Simulation summary

MoP (P-6m2), Pd migration by the vacancy mechanism, on P's site, paired with a vacancy of P
functional: PBEsol on r²SCAN geometries
remark: not checked against measurements; activation energies built on it missed their lab check
migration barrier (within the (001) plane): 1.71 eV
upper bound on the migration barrier (in all three dimensions): 4.09 eV
top of the highest hop in which the guest moves (above the lowest guest-vacancy pair): 1.29 eV

diffusion of the interstitial H in bulk WC-type TaN
functional: PBEsol
remark: not checked against measurements
migration barrier: 1.67 eV

titanium silicon carbide (P6$_3$/mmc), Zr diffusion via vacancies, Si-site substitutional–vacancy pair, vacancy also on the Si site
functional: RPBE on r²SCAN geometries
remark: not checked against measurements; activation energies built on it missed their lab check
migration barrier (within the (001) plane): 0.98 eV
top of the highest hop in which the guest moves (above the lowest guest-vacancy pair): 0.98 eV

diffusion of the Ti vacancy along the (113) twin boundary in C54 TiSi2, with a the shortest axis and c the longest
functional: PBEsol
remark: not checked against measurements
migration barrier (along [1-10]): 3.00 eV

Ni3Si (Pm-3m), Rh migration by the vacancy mechanism, on Ni's site, paired with a vacancy of Ni
functional: PBEsol on r²SCAN geometries
remark: not checked against measurements; an upper bound; activation energies built on it missed their lab check
migration barrier (in all three dimensions): 1.20 eV
top of the highest hop in which the guest moves (above the lowest guest-vacancy pair): 1.09 eV

tantalum disilicide (P6$_2$22), Os diffusion via vacancies, Ta-site substitutional–vacancy pair, vacancy also on the Ta site
functional: PBEsol on r²SCAN geometries
remark: not checked against measurements; an upper bound; activation energies built on it missed their lab check
migration barrier (in all three dimensions): 5.90 eV
top of the highest hop in which the guest moves (above the lowest guest-vacancy pair): 4.74 eV

tantalum (P4$_2$/mnm), diffusion of interstitial Ir
functional: RPBE on r²SCAN geometries
remark: not checked against measurements; activation energies built on it missed their lab check
migration barrier (along [001]): 0.85 eV
migration barrier (in all three dimensions): 1.18 eV

cobalt disilicide (Fm$\bar{3}$m), diffusion of interstitial Zn
functional: optB86b-vdW on r²SCAN geometries
remark: not checked against measurements
migration barrier (in all three dimensions): 2.61 eV
solution energy at the highest saddle (against bulk Zn): 4.24 eV

aluminum (Fm$\bar{3}$m), V$_{Al}$ migration, self-diffusion
functional: r2SCAN
remark: not checked against measurements
migration barrier (in all three dimensions): 0.78 eV

Nb$_4$N$_3$ (I4/mmm), Re diffusion via vacancies, Nb-site substitutional–vacancy pair, vacancy also on the Nb site
functional: PBEsol on r²SCAN geometries
remark: not checked against measurements; activation energies built on it missed their lab check
migration barrier (within the (001) plane): 3.62 eV
upper bound on the migration barrier (in all three dimensions): 4.89 eV
top of the highest hop in which the guest moves (above the lowest guest-vacancy pair): 3.62 eV

Ni (Fm-3m), Nb migration by the vacancy mechanism, path: the lowest for long-range travel, on Ni's site, paired with a vacancy of Ni
functional: PBEsol
migration barrier: 1.18 eV

Ti2CN (I41/amd), In migration by the vacancy mechanism, an ordered alloy, on Ti's site, paired with a vacancy of Ti
functional: r2SCAN
remark: not checked against measurements; activation energies built on it missed their lab check
migration barrier (in all three dimensions): 4.26 eV
top of the highest hop in which the guest moves (above the lowest guest-vacancy pair): 2.06 eV

silicon vacancy at the palladium-terminated (11$\bar{2}$0) face of Pd$_2$Si in the Fe$_2$P structure, most stable termination, unreconstructed
functional: RPBE
remark: the same calculation in r2SCAN missed its lab check on pure metals' adatoms; its lowest form is Pd vacancy plus Pd on Si's site; a lower path may exist; this ideal face wouldn't be stable in equilibrium; the crystal distorts easily, so it may depend on the cell
migration barrier (along [001]): 0.49 eV
activation energy of diffusion, formation plus migration (along [001], stoichiometric crystal at 300 °C): 1.31 eV
migration barrier counted from the lowest metastable state on its path (along [001]): 0.35 eV
saddle-point energy relative to the unreconstructed defect (along [001]): 0.45 eV
migration barrier (across [001]): 1.04 eV
activation energy of diffusion, formation plus migration (across [001], stoichiometric crystal at 300 °C): 1.85 eV

HfB2 (P6/mmm), Mn migration by the interstitial mechanism
functional: optB86b-vdW on r²SCAN geometries
remark: not checked against measurements
migration barrier (within the (001) plane): 1.50 eV
migration barrier (in all three dimensions): 1.97 eV
energy of the true interstitial above the lowest form, where it takes a host atom's site: 1.05 eV
migration barrier as a true interstitial, never resting on a host atom's site: 0.45 eV

hafnium carbide (Fm$\bar{3}$m), Mn diffusion via vacancies, Hf-site substitutional–vacancy pair, vacancy also on the Hf site
functional: RPBE on r²SCAN geometries
remark: not checked against measurements; a lower path may be missing; activation energies built on it missed their lab check
migration barrier (in all three dimensions): 4.51 eV
top of the highest hop in which the guest moves (above the lowest guest-vacancy pair): 4.03 eV

anatase TiO2 (I41/amd), Au migration by the interstitial mechanism, path: the lowest for long-range travel, charge +3
functional: r2SCAN
remark: not checked against measurements
migration barrier: 1.78 eV
migration volume (positive if pressure raises the barrier): 3.3 Å³
slope of the migration barrier with tensile biaxial strain in the (001) plane: 25 meV/%
slope of the migration barrier with tensile strain under uniaxial stress along [100] (minimum over orientations): -78 meV/%
slope of the migration barrier with tensile strain under uniaxial stress along [100] (maximum over orientations): 99 meV/%

hafnium nitride (Fm$\bar{3}$m), diffusion of interstitial vanadium
functional: PBEsol on r²SCAN geometries
remark: not checked against measurements
migration barrier (in all three dimensions): 0.80 eV
solution energy at the highest saddle (against bulk V): 9.34 eV

W (Pm-3n), Mn migration by the vacancy mechanism, on W's site, paired with a vacancy of W
functional: r2SCAN
remark: not checked against measurements
migration barrier (in all three dimensions): 2.96 eV
top of the highest hop in which the guest moves (above the lowest guest-vacancy pair): 2.16 eV
solute-vacancy binding energy (positive if they attract): 0.03 eV

Ti$_2$AlN (P6$_3$/mmc), Os diffusion via vacancies, Al-site substitutional–vacancy pair, vacancy also on the Al site
functional: optB86b-vdW on r²SCAN geometries
remark: not checked against measurements; activation energies built on it missed their lab check
migration barrier (within the (001) plane): 0.98 eV
top of the highest hop in which the guest moves (above the lowest guest-vacancy pair): 0.98 eV

rhodium silicide (Pnma), Ca diffusion via vacancies, Si-substitutional, in a pair with V_Si, axes chosen so that c > a > b
functional: r2SCAN
remark: not checked against measurements; an upper bound; activation energies built on it missed their lab check
migration barrier (along [010]): 1.96 eV
upper bound on the migration barrier (in all three dimensions): 2.56 eV
top of the highest hop in which the guest moves (above the lowest guest-vacancy pair): 0.52 eV

V2N (P-31m), Ag migration by the interstitial mechanism
functional: r2SCAN
remark: not checked against measurements
migration barrier (within the (001) plane): 1.71 eV
migration barrier (in all three dimensions): 3.13 eV
solution energy at the highest saddle (against bulk Ag): 8.62 eV

diffusion of the pair of substitutional Sn and a vacancy on Al sites along the (211) twin boundary in θ-CuAl2
functional: PBEsol
remark: not checked against measurements; a lower path may exist
migration barrier (along [01-1]): 1.19 eV
migration barrier (in the plane, perpendicular to [01-1]): 1.19 eV
migration barrier in the easiest direction minus the bulk's: 0.47 eV
migration barrier in the easiest direction minus the bulk's, plus the segregation energy: -0.27 eV

diffusion of the interstitial Cu along the Σ7 (321)[-111] symmetric tilt grain boundary in rock-salt TiN
functional: PBEsol
remark: not checked against measurements; a path might leave an antisite behind; may depend on the cell's width
migration barrier (along [1-45]): 4.63 eV
migration barrier in the easiest direction minus the bulk's: 1.52 eV
migration barrier in the easiest direction minus the bulk's, plus the segregation energy: -4.48 eV

NbB2 (P6/mmm), Ca migration by the vacancy mechanism, on Nb's site, paired with a vacancy of Nb
functional: optB86b-vdW on r²SCAN geometries
remark: not checked against measurements; activation energies built on it missed their lab check
migration barrier (within the (001) plane): 6.16 eV
upper bound on the migration barrier (in all three dimensions): 9.21 eV
top of the highest hop in which the guest moves (above the lowest guest-vacancy pair): 4.55 eV

tungsten carbide (P$\bar{6}$m2), Be diffusion via vacancies, C-site substitutional–vacancy pair, vacancy also on the C site
functional: PBEsol on r²SCAN geometries
remark: not checked against measurements; activation energies built on it missed their lab check
migration barrier (within the (001) plane): 2.99 eV
upper bound on the migration barrier (in all three dimensions): 5.02 eV
top of the highest hop in which the guest moves (above the lowest guest-vacancy pair): 0.83 eV

diffusion of the O self-interstitial along the (210) twin boundary in monoclinic HfO2, charge -2
functional: HSE06
remark: the same calculation in r2SCAN missed its lab check; no finite-size charge correction; the two grains differ in potential
migration barrier (along [001]): 1.13 eV
migration barrier (in the plane, perpendicular to [001]): 1.82 eV
migration barrier in the easiest direction minus the bulk's: 0.89 eV

diffusion of the pair of substitutional S and a vacancy on Si sites along the Σ3 (111)[1-10] symmetric tilt grain boundary in fluorite NiSi2
functional: r2SCAN
remark: not checked against measurements
migration barrier (along [1-10]): 1.85 eV
migration barrier (along [11-2]): 1.85 eV
migration barrier in the easiest direction minus the bulk's: 0.29 eV
migration barrier in the easiest direction minus the bulk's, plus the segregation energy: 0.20 eV

niobium carbide (Fm$\bar{3}$m), Ni diffusion via vacancies, C-site substitutional–vacancy pair, vacancy also on the C site
functional: optB86b-vdW on r²SCAN geometries
remark: not checked against measurements; activation energies built on it missed their lab check
migration barrier (in all three dimensions): 2.58 eV
top of the highest hop in which the guest moves (above the lowest guest-vacancy pair): 1.92 eV

molybdenum monocarbide (P$\bar{6}$m2), Pt diffusion via vacancies, Mo-site substitutional–vacancy pair, vacancy also on the Mo site
functional: PBEsol on r²SCAN geometries
remark: not checked against measurements; activation energies built on it missed their lab check
migration barrier (within the (001) plane): 3.54 eV
upper bound on the migration barrier (in all three dimensions): 3.77 eV
top of the highest hop in which the guest moves (above the lowest guest-vacancy pair): 3.47 eV

diffusion of the interstitial N along the coincidence interface of Si-terminated NiSi2(111) with N-terminated TiN(111), commensurate 7:12 interface supercell, rotated 10.9°, TiN strained -2.8%/-2.8%
functional: PBEsol
remark: the same calculation in r2SCAN missed its lab check; an idealized interface
migration barrier (along [-101]): 1.68 eV
migration barrier (along [1-21]): 1.68 eV
migration barrier in the easiest direction minus the bulk's: 1.33 eV
migration barrier in the easiest direction minus the bulk's, plus the segregation energy: -0.59 eV

IrAl (Pm$\bar{3}$m), Cr diffusion via vacancies, Al-site substitutional–vacancy pair, vacancy also on the Al site
functional: RPBE on r²SCAN geometries
remark: not checked against measurements; activation energies built on it missed their lab check
migration barrier (in all three dimensions): 3.12 eV
top of the highest hop in which the guest moves (above the lowest guest-vacancy pair): 3.12 eV

Ni$_2$Al$_3$ (P$\bar{3}$m1), Ti diffusion via vacancies, Ni-site substitutional–vacancy pair, vacancy also on the Ni site
functional: optB86b-vdW on r²SCAN geometries
remark: not checked against measurements; an upper bound; activation energies built on it missed their lab check
migration barrier (within the (001) plane): 2.28 eV
upper bound on the migration barrier (in all three dimensions): 2.81 eV
top of the highest hop in which the guest moves (above the lowest guest-vacancy pair): 1.95 eV